- NH2-functionalized α-cristobalite SiO2(101) (4.9 groups/nm²), N atom (in C6H18N3Zr; bonded to 2 C and Zr; one of 3 alike) of the adsorbed product of the step N-H* + Zr(NMe2)4 → N-Zr(NMe2)3* + HNMe2, at a coverage of 0.61/nm²: PBEsol ΔSCF on r²SCAN+rVV10 geometries (remark: not checked against measurements; one of several forms of this termination; the surface is metastable, as it has a lower form; the product may have lower forms) core-level N 1s binding-energy shift (relative to N bonded to 2 C and Zr in gaseous Zr(NMe2)4) -0.97 eV
- cubic TeZn, vacant Zn lattice site, net charge -2 e: HSE06 hybrid DFT (remark: a lower structure may have been missed; this charge state may not be the stable one) distance from the vacant site to Te (the 4 nearest Te) 2.50 Å
- cubic AsGa, Au at the Ga position (Au_Ga), charge 0, spin 1, about C3v symmetry, nucleus: As with 3 Ga at 2.42 to 2.43 Å and 1 Au at 2.47 Å, 2.47 Å from the atom with the most spin: PBEsol on HSE06 geometries (remark: the ground state is unsure; sensitive to the k-mesh; rough, as it's sensitive to the k-mesh; the isotropic part lacks core polarization; in a test radical the isotropic part was over 25% off the all-electron value) isotropic ⁷⁵As hyperfine coupling a -10.4 MHz, axial ⁷⁵As hyperfine coupling b (A∥ = a + 2b) -4.27 MHz
- polar Pca2₁ phase of ZrO2 with 12.5 cat.% La and 6.25 cat.% W, no applied stress, random alloy modelled by one Zr26La4W2O64 SQS, single-domain, axis convention: 1 the longest axis, 3 parallel to P on the fluorite-referenced branch: HSE06 hybrid DFT (remark: not checked against measurements) piezoelectric constant d33 -5.8 pm/V, piezoelectric constant d31 -18.5 pm/V, piezoelectric constant d32 2.7 pm/V, piezoelectric constant d15 -11.6 pm/V, piezoelectric constant d24 1.0 pm/V, piezoelectric constant d33,f of a clamped film (along c) -7.25 pm/V